crystal  symmetry  theory  density of states within about 0.2 eV of the Fermi level [states/eV per atom]
orthorhombic InGaAs2  No. 65  r²SCAN  0.486